According to PBEsol+DMFT, NiGeSb (R-3m) (on the lattice of NiSnSb) has a largest lasting moment of a d shell in the paramagnet of 0.067 μB, a largest instantaneous moment of a d shell of 0.994 μB and a mass enhancement of the quasiparticles of 1.191.
At the LDA (VWN) level, TaB4 (P63/mmc) shows a computed band gap of 0.00 eV.